1. rhombohedral Cs1 H1 Se1 (R3m), neutral selenium monovacancy (V$_\text{Se}$), 36-atom cell, chemical potentials of the pure elements: SCAN+rVV10 (remark: doubtful: it includes the strain energy of another functional's geometry) E$_{form}$ 2.4 eV
2. RbCuCl3 (C2/c), neutral Cl vacancy (site 2 of 3), 40-atom cell: PBEsol (remark: doubtful: a label or description may not fit the structure that was computed) average outward displacement of the defect's nearest neighbors 0.588 Å
3. monoclinic gold bismuth oxide AuBiO$_{2}$ (C2/m), neutral gold monovacancy (V$_\text{Au}$) (site 2 of 2), 32-atom cell, chemical potentials of the pure elements: HSE06 (remark: doubtful: it includes the strain energy of another functional's geometry) E$_{form}$ 1.2 eV
4. monoclinic Ca1 F12 Sb2 (C2): LDA (remark: doubtful: it includes the strain energy of another functional's geometry) E$_{form}$ -2.6 eV/atom
5. rhombohedral intermetallic BaPb$_{3}$(0001) (R-3m), thickness t = 14.2 Å: r2SCAN average nearest-neighbor distance 3.373 Å, vertical distance between the film's topmost and bottommost nuclei 11.27 Å, minimum distance between any two atoms 3.176 Å
6. orthorhombic intermetallic FeCoNi$_{4}$(110) (Pmm2), thickness t = 6.0 Å: r2SCAN surface energy per unit area 2.2 J m-2
7. hexagonal C2 In1 Nb4 Se1 (P-6m2): PET-OMAD-S (machine-learned potential) wavenumber of the lowest-lying optical phonon at the Brillouin zone centre (negative if imaginary) 74.20 cm⁻¹
8. Rb2NbCl6 (Fm-3m), Bi substituting for Nb, 1 in 4: HSE03 (remark: doubtful: the average over energy may be far from the value at the Fermi level itself, and can even change the other way) DOS within ~0.4 eV of E$_{F}$ 0.578 states/eV per atom